{"formula": "initially bare RuAl(110), after adsorbing 8.0 F per nm²", "case": "1.00 nm² cell", "xc": "r²SCAN+rVV10", "remark": "a rebuilt layer, which a real surface needn't reach; r2SCAN+rVV10's magnetism here may be an artefact; this method missed its lab check on level shifts", "vacuum level relative to the Fermi level [eV]": 4.42, "ΔWF vs. unmodified surface [eV]": -0.41}
{"formula": "an adlayer of NH2 on Al/Co-terminated CoAl(110)", "case": "0.91 nm² cell", "xc": "rev-vdW-DF2", "remark": "the program warned about an electronic state", "eΦ at an adsorbate coverage of 6.6 per nm² [eV]": 3.04, "Bader net charge per adsorbed species (mean) at 6.6/nm² [e]": -0.70}
{"formula": "an adlayer of WCp on W(110)", "case": "1.78 nm² cell", "xc": "rev-vdW-DF2", "remark": "at best metastable in rev-vdW-DF2", "eΦ at an adsorbate coverage of 4.5 per nm² [eV]": 3.13, "Bader net charge per adsorbed species (mean) at 4.5/nm² [e]": -0.46}
{"formula": "an adlayer of atomic I on Al-terminated γ-TiAl(110)", "case": "1.37 nm² cell", "xc": "rev-vdW-DF2", "eΦ at an adsorbate coverage of 0.7 per nm² [eV]": 4.48, "Bader net charge per adsorbed species (mean) at 0.7/nm² [e]": -0.71, "eΦ at an adsorbate coverage of 2.2 per nm² [eV]": 4.70, "Bader net charge per adsorbed species (mean) at 2.2/nm² [e]": -0.70, "eΦ at an adsorbate coverage of 3.7 per nm² [eV]": 4.71, "Bader net charge per adsorbed species (mean) at 3.7/nm² [e]": -0.69}
{"formula": "PtAl", "sg": "P2_13, no. 198", "case": "free-standing 2.93 nm thick (100) film, 24 atomic layers thick, both Al/Pt surface layers 0.92 Å above the subsurface Al/Pt layer as cut", "xc": "r2SCAN", "remark": "this method missed its lab check on elements' work functions", "workfunction ϕ [eV]": 4.52}
{"formula": "SiF/Mo(321)", "case": "1.11 nm² surface supercell", "xc": "rev-vdW-DF2", "eΦ at an adsorbate coverage of 11.7 per nm² [eV]": 6.63, "Bader net charge per adsorbed species (mean) at 11.7/nm² [e]": -0.14}
{"formula": "Ta", "sg": "Im-3m", "case": "free-standing 1.06 nm diameter [100] nanowire, 16 atoms per repeat", "xc": "PBEsol on rescaled r²SCAN geometries", "remark": "this method missed its lab check on elements' work functions; run without spin, though it may be magnetic", "workfunction ϕ [eV]": 4.09}
{"formula": "pseudomorphic Au on Ag(111)", "case": "1 monolayer", "xc": "r²SCAN+rVV10", "vacuum level relative to the Fermi level [eV]": 4.98, "shortest adlayer–Ag(substrate) interatomic distance, first adlayer [angstrom]": 2.90, "Bader charge per atom in the first layer [e]": -0.11, "abs(μ_spin) per atom (Hirshfeld, top layer) [μB]": 0.00, "d-band center of the top layer relative to the Fermi level [eV]": -3.77}
{"formula": "isolated Co atom on a suspended pristine 1H-NbS2 monolayer", "case": "adsorption minimum, periodically repeated 48-atom sheet", "xc": "rev-vdW-DF2", "vacuum level on the atom's side minus Fermi level [eV]": 6.01}
{"formula": "adsorbate layer of CHC on Al3Ta(110) with Al termination", "case": "1.4 nm² surface supercell", "xc": "rev-vdW-DF2", "remark": "the surface itself rearranges; a forced packing, past saturation", "eΦ at an adsorbate coverage of 12.9 per nm² [eV]": 2.28, "Bader net charge per adsorbed species (mean) at 12.9/nm² [e]": -1.52}
{"formula": "adlayer of NO on the Si-terminated (111) surface of C54 TiSi2", "case": "1.36 nm² surface supercell", "xc": "rev-vdW-DF2", "eΦ at an adsorbate coverage of 0.7 per nm² [eV]": 4.72, "Bader net charge per adsorbed species (mean) at 0.7/nm² [e]": -2.07, "eΦ at an adsorbate coverage of 2.9 per nm² [eV]": 4.79, "Bader net charge per adsorbed species (mean) at 2.9/nm² [e]": -2.09, "eΦ at an adsorbate coverage of 4.4 per nm² [eV]": 4.83, "Bader net charge per adsorbed species (mean) at 4.4/nm² [e]": -2.08}
{"formula": "OH overlayer on Ti5Si3(0001) with both Si and Ti exposed", "case": "1.44 nm² surface supercell", "xc": "rev-vdW-DF2", "eΦ at an adsorbate coverage of 2.1 per nm² [eV]": 3.52, "eΦ at an adsorbate coverage of 4.2 per nm² [eV]": 4.00, "Bader net charge per adsorbed species (mean) at 4.2/nm² [e]": -0.64, "eΦ at an adsorbate coverage of 6.3 per nm² [eV]": 4.19, "Bader net charge per adsorbed species (mean) at 6.3/nm² [e]": -0.63}
{"formula": "N(CH3)2 adsorbate layer on the mixed Mo–Si termination of tetragonal MoSi2(110)", "case": "1.25 nm² surface supercell", "xc": "rev-vdW-DF2", "eΦ at an adsorbate coverage of 5.6 per nm² [eV]": 3.38, "Bader net charge per adsorbed species (mean) at 5.6/nm² [e]": -0.44}
{"formula": "one Pb atom on free-standing graphene with a four-atom hole (one C and its three neighbours) whose 6 rim atoms each carry one H", "case": "where it lands, in a periodic sheet of 74 atoms", "xc": "r²SCAN+rVV10", "vacuum level on the atom's side minus Fermi level [eV]": 3.78}
{"formula": "TaP", "sg": "I41md", "case": "free-standing 0.43 nm thick (112) film, 4 atomic layers, unlike faces with the top one Ta-terminated", "xc": "r2SCAN", "remark": "this method missed its lab check on elements' work functions; counted from a Fermi level inside its gap", "(Φ_top + Φ_bottom)/2 [eV]": 4.51}
{"formula": "CH2CHCHCH2/Ru(10-11)", "case": "0.93 nm² surface supercell", "xc": "rev-vdW-DF2", "eΦ at an adsorbate coverage of 4.3 per nm² [eV]": 3.86, "Bader net charge per adsorbed species (mean) at 4.3/nm² [e]": -0.49}
{"formula": "Cu", "sg": "Fm-3m, no. 225", "case": "free-standing 0.48 nm diameter [111] nanowire, 10 atoms per unit cell", "xc": "RPBE on rescaled r²SCAN geometries", "remark": "this method missed its lab check on elements' work functions; partly reconstructed from the ideal cut; may not be converged in k-points", "workfunction ϕ [eV]": 4.15}
{"formula": "epitaxial Pt film lattice-matched in plane to the bare TiC(100) substrate", "case": "3 ML coverage", "xc": "r²SCAN+rVV10", "vacuum level relative to the Fermi level [eV]": 5.61, "shortest adlayer–C(substrate) interatomic distance, first adlayer [angstrom]": 1.99, "Bader charge per atom in the first layer [e]": -0.19, "abs(μ_spin) per atom (Hirshfeld, top layer) [μB]": 0.00, "d-band center of the top layer relative to the Fermi level [eV]": -2.05}
{"formula": "NbAs", "sg": "I41md", "case": "free-standing 1.18 nm thick (001) film, 8 atomic layers, unlike faces with the top one Nb-terminated, with 8.3 F atoms/nm² adsorbed in an ordered layer on the top face", "xc": "r2SCAN", "remark": "this method missed its lab check on elements' work functions", "(Φ_top + Φ_bottom)/2 [eV]": 5.53}
{"formula": "Br-adsorbed Pt(111) (θ = 5.0 Br/nm², initially adsorbate-free surface)", "case": "surface unit cell of 0.80 nm²", "xc": "r²SCAN+rVV10", "remark": "r2SCAN+rVV10's magnetism here may be an artefact; this method missed its lab check on level shifts", "vacuum level relative to the Fermi level [eV]": 5.23, "ΔWF vs. unmodified surface [eV]": -0.56}
{"formula": "Si-terminated Mo3Si(110) with an adlayer of Br atoms", "case": "1.35 nm² surface supercell", "xc": "rev-vdW-DF2", "remark": "at best metastable in rev-vdW-DF2", "eΦ at an adsorbate coverage of 11.8 per nm² [eV]": 5.38, "Bader net charge per adsorbed species (mean) at 11.8/nm² [e]": -0.38}
{"formula": "pseudomorphic Cu/W(100)", "case": "3 ML coverage", "xc": "r²SCAN+rVV10", "remark": "the slab's magnetism may be an artefact", "vacuum level relative to the Fermi level [eV]": 4.71, "shortest adlayer–W(substrate) interatomic distance, first adlayer [angstrom]": 2.64, "Bader charge per atom in the first layer [e]": -0.22, "abs(μ_spin) per atom (Hirshfeld, top layer) [μB]": 0.00, "d-band center of the top layer relative to the Fermi level [eV]": -1.96}
{"formula": "Co", "sg": "P6_3/mmc, no. 194", "case": "free-standing 1.39 nm thick (0001) film, 7 ML thick", "xc": "PBEsol", "remark": "this method missed its lab check on elements' work functions", "workfunction ϕ [eV]": 5.11}
{"formula": "pseudomorphic Rh/Cu(110)", "case": "2 ML coverage", "xc": "r²SCAN+rVV10", "vacuum level relative to the Fermi level [eV]": 5.09, "shortest adlayer–Cu(substrate) interatomic distance, first adlayer [angstrom]": 2.61, "Bader charge per atom in the first layer [e]": -0.12, "abs(μ_spin) per atom (Hirshfeld, top layer) [μB]": 0.47, "d-band center of the top layer relative to the Fermi level [eV]": -1.98}